Calculations on Fe3 Ni2 (space group R-3m) with EAM (force field) yield a volume per atom of 11.4 Å³ per atom.
With HSE12s, we obtain for As1 P3 Pd2 Sr1 (space group Imm2) (+1.6% (010) biaxial strain) a volume per atom of 20.6 Å³ per atom.